First-principles data

α-cristobalite SiO2(101) with 4.9 single silanols per nm², O atom (in H2IO3Si; bonded to H and O; accepting an H bond from O, donating an H bond to O) of the adsorbed product of the step O-SiH2I* + O3 → O-SiHI(OOOH)* (earlier: SiH2I2 binds at O-H and loses I as HI), coverage 0.61 per nm² by r2SCAN ΔSCF on r2SCAN+rVV10 geometries (remark: not checked against measurements; the product may have lower forms) → O 1s core-level shift (CLS) from O bonded to O in the free O3 molecule -1.98 eV, ΔBE_initial(O 1s) vs O bonded to O in gas-phase O3 -0.69 eV, final-state effect on the oxygen 1s core-level shift from oxygen bonded to another O atom in an isolated O3 molecule -1.29 eV
monoclinic Ga2O3, nearest-neighbor In_Ga–In_Ga pair, charge 0, on the Ga site with 6 O at 1.94 to 2.07 Å, atom: O with 3 Ga at 1.85 to 1.95 Å, 3.3 Å from the defect by PBEsol ΔSCF on r2SCAN geometries (remark: such values missed their lab check) → oxygen 1s core-electron binding energy minus its value at the same site in the defect-free lattice 0.11 eV, O 1s XPS chemical shift vs. the mean of all oxygen sites in the defect-free crystal 0.22 eV
non-crystalline In–Ga–Zn oxide with [In]:[Ga]:[Zn] = 2:1:3, O atom (neighbours Zn at 1.94 Å (which has 4 O), Ga at 2.01 Å (5 O), Zn at 2.12 Å (4 O), In at 2.33 Å (6 O); 3.14 Å from the defect) at an O vacancy (charge +2; the missing O was bonded to 2 Ga and 2 Zn; nearest metals Ga at 1.9 Å, Zn at 2.4 Å, Ga at 2.4 Å, Zn at 2.5 Å and Zn at 3.6 Å) by r2SCAN ΔSCF (remark: not checked against measurements; a learned potential made the glass; includes a lasting rearrangement of the glass; without the cell's charged background, about 0.2 eV higher per unit of positive charge) → oxygen 1s core-level binding energy minus its mean value in the film without defects 0.33 eV
hexagonal La2O3 (P-3m1), nearest-neighbor Hf_La–H_i pair, charge 0, on the O site with 4 La at 2.37 to 2.45 Å, atom: O with 4 La at 2.31 to 2.59 Å and 3 O at 2.86 to 2.87 Å, part of the defect by PBEsol ΔSCF on r2SCAN geometries (remark: such values missed their lab check) → O 1s XPS chemical shift vs. the mean of all oxygen sites in the defect-free crystal -0.16 eV
non-crystalline In–Ga–Zn oxide with [In]:[Ga]:[Zn] = 1:4:1, O atom (of a hydroxyl; neighbours Ga at 1.91 Å (which has 4 O), Ga at 1.98 Å (4 O); H at 0.988 Å; 0.99 Å from the defect) at interstitial H (charge -1; as a hydroxyl; nearest metals Ga at 2.5 Å, Ga at 2.5 Å, Ga at 2.7 Å, Ga at 2.9 Å and Zn at 2.9 Å) by HSE06 ΔSCF on r2SCAN geometries (remark: a learned potential made the glass; metals trap two of the electrons, and in HSE06 such forms are almost never as stable as charge +1; includes a lasting rearrangement of the glass; without the cell's charged background, about 0.2 eV higher per unit of positive charge) → oxygen 1s core-level binding energy minus its mean value in the film without defects 1.11 eV
amorphous In-Zn oxide (In:Zn = 2:1), O atom (neighbours In at 2.00 Å (which has 4 O), In at 2.08 Å (5 O), In at 2.11 Å (5 O)), defect-free, quenched sample 7 by r2SCAN ΔSCF (remark: not checked against measurements; a learned potential made the glass) → oxygen 1s core-level binding energy minus its mean value in the film without defects 0.05 eV
clean Rh(111), O atom (in C5H7O2; bonded to C, and to Rh of the surface) of the adsorbed product of the step Cu(acac)2 → Cu(acac)* + acac*, surface coverage 1.01 nm⁻² by r2SCAN ΔSCF on r2SCAN+rVV10 geometries (remark: not checked against measurements; the product may have lower forms) → XPS chemical shift of O 1s vs. O bonded to 2 H in H2O(g) (adsorbate-free surface work function added) -4.56 eV, oxygen 1s chemical shift (initial-state part, relative to oxygen bonded to 2 H in H2O vapour, after adding the work function of the surface without adsorbates) 0.82 eV, final-state (FS) term of the O 1s CLS (ref. O bound to 2 H in H2O gas, adsorbate-free surface WF added) -5.38 eV
InGaZnO4 (amorphous, low density, 5.24 g/cm³), O atom (of a hydroxyl; neighbours Ga at 1.94 Å (which has 5 O), In at 2.31 Å (6 O); H at 0.968 Å; 0.97 Å from the defect) at interstitial H (charge +1; as a hydroxyl; nearest metals Ga at 2.4 Å, Ga at 2.6 Å, In at 2.8 Å, In at 3.1 Å and Zn at 3.3 Å) by LAK ΔSCF on r2SCAN geometries (remark: a learned potential made the glass; includes a lasting rearrangement of the glass; without the cell's charged background, about 0.2 eV higher per unit of positive charge) → oxygen 1s core-level binding energy minus its mean value in the film without defects 1.51 eV
hydroxylated monoclinic ZrO2(-111), with 4.5 bridging OH per nm², O atom (bonded to C; accepting an H bond from O) of intact adsorbed RuCpEt(CO)2, coverage 0.75 per nm² by PBEsol ΔSCF on r2SCAN+rVV10 geometries (remark: not checked against measurements) → core-level O 1s binding-energy shift (relative to O bonded to C in gaseous RuCpEt(CO)2) -0.32 eV
OH/H-terminated Si0.5Ge0.5(100) (OH on Si and H on Ge of each dimer, alternating sides along the row), O atom (bonded to 2 Si of the surface) of adsorbed atomic O, surface coverage 0.82 nm⁻² by r2SCAN ΔSCF on r2SCAN+rVV10 geometries (remark: not checked against measurements; one random arrangement of the alloy; a bond of the surface opens) → O 1s binding energy shift relative to O bonded to 2 H in gas-phase H2O -4.29 eV, initial-state component of the O 1s binding energy shift with respect to O coordinated by 2 H atoms in gaseous H2O 0.00 eV, O 1s final-state shift (screening part only) vs. O bonded to 2 H in H2O(g) -4.29 eV
Al2O3/Si(001) stack, O atom (bonded to 2 Si at 1.74 to 1.75 Å and 1 Al at 2.05 Å; 3.2 Å from the defect's centre; 0.1 Å into the amorphous Al2O3 from the interface) at an O vacancy (charge +2; 2.8 Å into the amorphous Al2O3 from the interface) in a stack by r2SCAN ΔSCF on HSE06 geometries (remark: atoms' shifts narrowly missed their lab check; one small model of the interface; includes a wider rearrangement of the stack; not converged with the cell's size) → ΔBE (O 1s, same atom, with defect minus without) 1.47 eV
amorphous In-Ga-O with In:Ga = 1:1, O atom (neighbours Ga at 1.80 Å (which has 4 O), In at 2.07 Å (6 O), In at 2.20 Å (4 O); 2.87 Å from the defect) at an O vacancy with one H 2.6 Å away (charge -1; as H on metal; the missing O was bonded to 2 In and 1 Ga; the metals nearest to the vacant site are Ga at 1.6 Å, In at 1.9 Å, In at 2.0 Å, Ga at 3.6 Å and In at 3.7 Å) by LAK ΔSCF on r2SCAN geometries (remark: not checked against measurements; a learned potential made the glass; metals trap two of the electrons, and in HSE06 such forms are almost never as stable as charge +1; without the cell's charged background, about 0.2 eV higher per unit of positive charge) → oxygen 1s core-level binding energy minus its mean value in the film without defects 0.17 eV
bilayer of a-Al2O3 on top of a-SiO2, O atom (bonded to 3 Al at 1.81 to 1.88 Å; 1.8 Å from the defect's centre; 3.6 Å into the amorphous Al2O3 from the interface) at an O vacancy (charge +2; 5.2 Å into the amorphous Al2O3 from the interface) in a stack by r2SCAN ΔSCF on HSE06 geometries (remark: atoms' shifts narrowly missed their lab check; one small model of the interface; includes a wider rearrangement of the stack) → ΔBE (O 1s, same atom, with defect minus without) 0.94 eV
monoclinic HfO2(010) between Mo(110) electrodes with 5.6 more O per nm², O atom (bonded to 3 Hf at 2.06 to 2.17 Å and 1 Mg at 2.28 Å; bonded to the added Mg; 4.4 Å into the monoclinic HfO2(010) from the electrode's outer plane) at Mg on Hf's site (3.2 Å into the monoclinic HfO2(010) from the electrode's outer plane) in a stack by LAK ΔSCF on r2SCAN geometries (remark: atoms' shifts narrowly missed their lab check; one small model of the interface) → ΔBE (O 1s, same atom, with defect minus without) -0.66 eV
bilayer of a-Al2O3 on top of a-InGaZnO4, O atom (bonded to 1 H at 1.00 Å, 1 Ga at 1.90 Å and 1 Zn at 1.95 Å; bonded to the added H; 1.5 Å into the amorphous InGaZnO4 from the interface) at an O vacancy with added 2 H (charge +2; 1.7 Å into the amorphous InGaZnO4 from the interface) in a stack by HSE06 ΔSCF (remark: atoms' shifts narrowly missed their lab check; one small model of the interface) → ΔBE (O 1s, same atom, with defect minus without) 2.76 eV
HfO2/SiO2/Si0.75Ge0.25(001) (channel strained to Si), O atom (bonded to 2 Si at 1.66 Å with an angle of 165°; 3.2 Å from the defect's centre; 2.8 Å into the amorphous SiO2 from the SiO2/HfO2 interface nearest the channel's lower face) at a Si dangling bond (backed by two Ge and one Si) with added F (charge 0; at the Si0.75Ge0.25/SiO2 interface at the channel's lower face) in a stack by HSE06 ΔSCF (remark: atoms' shifts narrowly missed their lab check; one small model of the interface; the alloy is an ordered stand-in) → O 1s core-level shift (CLS) referenced to the mean binding energy within the a-SiO2 on the channel's upper side in the absence of the defect 0.46 eV